DFT results

Formula & System & Functional & Remark & Result \\
\hline
SiGe (F-43m) with a substitutional thallium concentration of 1.5×10²¹ cm⁻³ (6.25% of the silicon sublattice) & ordered alloy, periodic array of neutral dopants, at the undoped r2SCAN lattice & r²SCAN & the same calculation in HSE06 missed its lab check & rigid-band optical mass change on switching on spin-orbit coupling (undoped host at the same hole concentration) 5 % \\
4H-SiC (space group P6₃mc) with 1.56% of the C atoms replaced by Sb (7.6×10²⁰ cm⁻³) & periodic array of neutral dopants, site beside 4 Si (hexagonal), at the undoped r2SCAN lattice, site symmetry 3m & r²SCAN & the same calculation in HSE06 missed its lab check; another form is close in energy, and other methods may prefer it & change in the electron optical mass on including SOC (rigid bands of the undoped host filled with as many electrons) 0.0 % \\
ZnO:Y (P63mc, [Y] = 1.2×10²¹ cm⁻³, 2.78% of Zn sites) & periodic array of neutral dopants, at the undoped r2SCAN lattice & r²SCAN & the same calculation in HSE06 missed its lab check & change in the electron optical mass on including SOC (rigid bands of the undoped host filled with as many electrons) 0.0 % \\
3C-SiC (F-43m) containing 1.8×10²¹ cm⁻³ of substitutional Te_Si (3.7% of the Si sublattice) & periodic array of neutral dopants, at the undoped r2SCAN lattice, site symmetry -43m & r²SCAN & the same calculation in HSE06 missed its lab check; another form is close in energy, and other methods may prefer it & change in the electron optical mass on including SOC (rigid bands of the undoped host filled with as many electrons) 0.0 % \\
2H-MoSe2 (P63/mmc) with Nb on 12.5% of the Mo sites (2.0×10²¹ cm⁻³) & bulk layered crystal, periodic array of neutral dopants, at the undoped r2SCAN+rVV10 lattice & r²SCAN on r²SCAN+rVV10 geometries & the same calculation in HSE06 missed its lab check & rigid-band optical mass change on switching on spin-orbit coupling (undoped host at the same hole concentration) 5 % \\
2H-WS2:Ta (P63/mmc, [Ta] = 3.7×10²⁰ cm⁻³, 2% of W sites) & bulk layered crystal, periodic array of neutral dopants, at the undoped r2SCAN+rVV10 lattice & r²SCAN on r²SCAN+rVV10 geometries & the same calculation in HSE06 missed its lab check & rigid-band optical mass change on switching on spin-orbit coupling (undoped host at the same hole concentration) 0.0 % \\
bulk GaAs (F-43m) in which 1.56% of the arsenic sites are occupied by sulfur (impurity density 3.4×10²⁰ cm⁻³) & periodic array of neutral dopants, at the undoped r2SCAN lattice & r²SCAN & the same calculation in HSE06 missed its lab check & change in the electron optical mass on including SOC (rigid bands of the undoped host filled with as many electrons) 1 % \\
2H-WS2 (P63/mmc) with Br on 6.25% of the S sites (2.3×10²¹ cm⁻³) & bulk layered crystal, periodic array of neutral dopants, at the undoped r2SCAN+rVV10 lattice & r²SCAN on r²SCAN+rVV10 geometries & the same calculation in HSE06 missed its lab check & change in the electron optical mass on including SOC (rigid bands of the undoped host filled with as many electrons) 14 % \\
SnO2 (P42/mnm) with W on 4.17% of the Sn sites (1.1×10²¹ cm⁻³) & periodic array of neutral dopants, at the undoped r2SCAN lattice & r²SCAN & the same calculation in HSE06 missed its lab check; dopant states pin the Fermi level, so the carrier count is an estimate & change in the electron optical mass on including SOC (rigid bands of the undoped host filled with as many electrons) 0.0 % \\
bulk InP (F-43m) in which 3.7% of the indium sites are occupied by silicon (impurity density 7.3×10²⁰ cm⁻³) & periodic array of neutral dopants, at the undoped r2SCAN+rVV10 lattice & r²SCAN & the same calculation in HSE06 missed its lab check & change in the electron optical mass on including SOC (rigid bands of the undoped host filled with as many electrons) 1 % \\
bulk GaAs (F-43m) in which 3.12% of the gallium sites are occupied by cadmium (impurity density 6.9×10²⁰ cm⁻³) & periodic array of neutral dopants, at the undoped r2SCAN lattice & r²SCAN & the same calculation in HSE06 missed its lab check & rigid-band optical mass change on switching on spin-orbit coupling (undoped host at the same hole concentration) 23 % \\
β-Ga2O3:Si (C2/m, [Si] = 9.5×10²⁰ cm⁻³, on 2.5% of Ga sites) & periodic array of neutral dopants, site beside 4 O, at the undoped r2SCAN lattice & r²SCAN & the same calculation in HSE06 missed its lab check & change in the electron optical mass on including SOC (rigid bands of the undoped host filled with as many electrons) 0.0 % \\
2H-WS2:Ta (P63/mmc, 12.5% W-site substitution, [Ta] = 2.3×10²¹ cm⁻³) & bulk layered crystal, periodic array of neutral dopants, at the undoped r2SCAN+rVV10 lattice & r²SCAN on r²SCAN+rVV10 geometries & the same calculation in HSE06 missed its lab check & rigid-band optical mass change on switching on spin-orbit coupling (undoped host at the same hole concentration) 0.0 % \\
ZnO:B (P63mc, [B] = 1.2×10²¹ cm⁻³, 2.78% of Zn sites) & periodic array of neutral dopants, at the undoped r2SCAN lattice & r²SCAN & the same calculation in HSE06 missed its lab check & change in the electron optical mass on including SOC (rigid bands of the undoped host filled with as many electrons) 0.0 % \\
Si (Fd-3m) doped with 1.85 at.% substitutional As (9.2×10²⁰ cm⁻³) & periodic array of neutral dopants, at the undoped r2SCAN lattice & r²SCAN & the same calculation in HSE06 missed its lab check & change in the electron optical mass on including SOC (rigid bands of the undoped host filled with as many electrons) 0.0 % \\
InP (F-43m) with S on 6.25% of the P sites (1.2×10²¹ cm⁻³) & periodic array of neutral dopants, at the undoped r2SCAN+rVV10 lattice & r²SCAN & the same calculation in HSE06 missed its lab check & change in the electron optical mass on including SOC (rigid bands of the undoped host filled with as many electrons) 0.0 % \\